First-principles data

HSE gives HfGe3O8 (C2/m, monoclinic) a computed smallest direct band-gap energy Eg,dir of 3.98 eV, a theoretical density of 7.21 g/cm³ and an energy above the lowest-energy combination of other phases of 86 meV atom⁻¹.
r2SCAN+rVV10 gives Ag2SiS3 (Imm2, orthorhombic) a net spin moment of 0.00 μB per atom.
r2SCAN+rVV10 predicts that In6AsP5 (P31m, trigonal) has a shear modulus of 32 GPa and an E of 84 GPa.
HSE predicts that GeOF2 (C2/c, monoclinic) has a volume per atom of 11.0 A^3/atom.
Boltzmann equation in r2SCAN predicts that kesterite Cu2ZnGeS4 has a coherence fraction κC/(κP + κC) at room temperature from r2SCAN BTE calculations of 2.00 %, a highest-to-lowest directional ratio of lattice thermal conductivity κl at room temperature obtained by solving the BTE with r2SCAN force constants of 1.00, a 300 K lattice thermal conductivity (LTC) in the lowest-κ direction from r2SCAN Boltzmann transport calculations of 8.21 W m⁻¹ K⁻¹, a ⟨Γ/ω⟩ (phonon BTE, r2SCAN, 300 K) of 2.90 % and a r2SCAN direction-averaged lattice thermal conductivity κL at room temperature of 8.2 W m⁻¹ K⁻¹.
GGA-PBEsol predicts that Mo3GeSi5 (Fmm2) has a net spin moment of 0.00 μB per atom.
HSE gives ScAlO3 (C2/m, monoclinic) an IR intensity of the strongest mode (HSE06) of 609 km/mol per formula unit, a volume-normalized sum of all IR mode intensities calculated with HSE06 of 78.68 km/mol per Å³, a HSE06-calculated ratio of the strongest infrared line's strength to the summed strength of all lines of 14 % and a HSE06 maximum zone-center phonon frequency without the non-analytical term correction of 794 1/cm.
r²SCAN gives LiSr4CeCd4As7 (P63/mmc, hexagonal) a net spin moment of 0.00 μB per atom.
a calculation of effective masses (r2SCAN on HSE06's structure, without spin-orbit coupling) predicts that Li2AgPO4 (Pmn21, orthorhombic) has an electron DOS mass of 0.51 m_e, a density of states effective mass of holes mdh of 4.69 m_e, an avg. mh* of 1.98 m_e, a minimum interband spacing to the next-higher band over near-edge electron states of 2.06 eV, a minimum directional electron effective mass of 0.43 m_e and an electron effective mass in the heaviest direction of 0.60 m_e.
r²SCAN gives CuGaTi2O6 (C2/m, monoclinic) an ε(0) of 22.3.
PBEsol+DMFT at 600 K, paramagnetic, with an assumed rate for phonons predicts that Sr3MnV2O8 (Pmc21) (double counting: following, bands: pbesol, kelvin: 600) (remark: with mostly assumed scattering) has a DMFT resistivity at 600 K of 206 μΩ cm and a Seebeck coefficient S at T = 600 K from dynamical mean-field theory of -10 μV/K.
r2SCAN+rVV10 gives (B2P3H12)(BF4) (P1, triclinic) a formation energy per atom of -0.84 eV/atom.